BiPd2Nd5 [I4/mcm] by r2SCAN (remark: with spin-orbit coupling) -> energy above competing phases 31 meV/atom
GaBi8Y7Ca8Se32 [Cm] by HSEsol (remark: with spin-orbit coupling) -> energy above competing phases 51 meV/atom
PbBaO2 [C2/c] by vdW-DF-cx (remark: with spin-orbit coupling) -> energy above competing phases 34 meV/atom
Bi8Ni8TiPr7 [F-43m] by HSE06 (remark: with spin-orbit coupling) -> energy above competing phases 71 meV/atom
TaZr2C2 [C2/c] by r2SCAN (remark: with spin-orbit coupling) -> energy above competing phases 53 meV/atom
Au5Li6Na [Immm] by r2SCAN (remark: with spin-orbit coupling) -> energy above competing phases 32 meV/atom
InCdAgPo3 [Cm] by r2SCAN+rVV10 (remark: with spin-orbit coupling) -> energy above competing phases 62 meV/atom
Hf2Sn [I4/mcm] by r2SCAN (remark: with spin-orbit coupling) -> energy above competing phases 51 meV/atom